formula	symmetry	theory	cell volume per atom [Å³/atom]
tungsten nickel phosphide WNiP	No. 189	BEEF-vdW	12